## a-In-Zn-O (cation ratio In:Zn = 1:5), O atom (bonded to 1 In and 3 Zn; 3.13 Å from the defect) at interstitial H (charge -1; as H on metal; nearest metals Zn at 1.7 Å, Zn at 1.7 Å, In at 2.7 Å, In at 3.0 Å and Zn at 3.0 Å)
r2SCAN results
remark: such values missed their lab check; a learned potential made the glass; usually not the lowest form at this charge
quadrupole coupling C_Q of ¹⁷O: -1.94 MHz
field-gradient asymmetry η: 0.52

## InGaZnO$_{4}$ in the amorphous phase, O atom (bonded to 2 In, 1 Ga and 1 Zn; 3.47 Å from the defect) at an O vacancy holding two H (charge +2; as one H on metal and a hydroxyl; the missing O was bonded to 1 In, 1 Ga and 1 Zn; nearest metals Zn at 1.9 Å, Ga at 2.0 Å, In at 2.5 Å, Ga at 2.7 Å and Ga at 3.1 Å)
HSE06 on r²SCAN geometries results
remark: such values missed their lab check; a learned potential made the glass
quadrupole coupling C_Q of ¹⁷O: -3.05 MHz